Simulation summary

Within PET-OMat-S (machine-learned potential), MoWS4 [P21/c, No. 14] (external pressure of 5 GPa) is found to have a volume per atom of 16.8 Å³/atom.